{"formula": "cubic potassium bismuthide", "sg": "Fm-3m, no. 225", "xc": "DFT (r2SCAN)", "electron band mass [m₀]": 0.10}
{"formula": "CaO (calcium oxide)", "case": "-1.6% uniaxial strain along [111]", "xc": "DFT (PBEsol)", "electron band mass [m₀]": 0.54, "expt.": "unstrained CaO (phase not stated): electron mass 0.68 m_e (700 to 800 K, polaron, Hall mobility)"}
{"formula": "NaCl-type sodium bromide", "case": "at 2 GPa", "xc": "DFT (PBE)", "electron band mass [m₀]": 0.31}
{"formula": "Al2BGaN4", "sg": "I-42m, no. 121", "xc": "DFT-LDA", "electron band mass [m₀]": 0.38}
{"formula": "In2AlAs3", "sg": "I-4m2", "xc": "DFT-LDA", "remark": "doubtful: the gap is so narrow that the bands may be inverted", "electron band mass [m₀]": 0.02}
{"formula": "B3N2P", "sg": "I-4m2, no. 119", "xc": "GFN1-xTB (tight binding)", "electron band mass [m₀]": 1.35}
{"formula": "Na8OS3", "sg": "Pm-3m, no. 221", "xc": "DFT (PBE)", "electron band mass [m₀]": 0.30}
{"formula": "GaAlN2", "sg": "P3m1", "xc": "DFT (PBE)", "electron band mass [m₀]": 0.25}
{"formula": "CNNaO", "sg": "R3m, no. 160", "case": "-0.75% biaxial strain in the (0001) plane", "xc": "mBJ", "electron band mass [m₀]": 0.70}
{"formula": "GeC (germanium carbide)", "sg": "R-3m, no. 166", "case": "+1.2% uniaxial strain along [0001]", "xc": "PBE+D3", "electron band mass [m₀]": 0.30}
{"formula": "ScGa2AlN4", "sg": "Cmmm", "xc": "DFT (PBEsol)", "electron band mass [m₀]": 0.21}
{"formula": "ordered Ge0.5Si0.5C", "sg": "P-6m2, no. 187", "xc": "r2SCAN+D3(BJ)", "electron band mass [m₀]": 0.45}
{"formula": "AlB2N2P", "sg": "I-4m2", "xc": "DFT (r2SCAN)", "electron band mass [m₀]": 0.35}
{"formula": "C4Si3Ti", "sg": "P-4m2, no. 115", "case": "+1% biaxial strain in the (001) plane", "xc": "DFT (PBE)", "electron band mass [m₀]": 0.39}
{"formula": "BeTe (beryllium telluride)", "sg": "F-43m, no. 216", "case": "+1% uniaxial strain along [111], other dimensions held", "xc": "DFT (PBEsol)", "electron band mass [m₀]": 0.34}
{"formula": "LiN2P", "sg": "I-42d, no. 122", "case": "at 20 GPa", "xc": "DFT (r2SCAN)", "electron band mass [m₀]": 0.41}